1. ZnHgSe2 in P-4m2: r2SCAN mixing energy relative to ZnSe and HgSe in the F-43m structure 17.80 meV/atom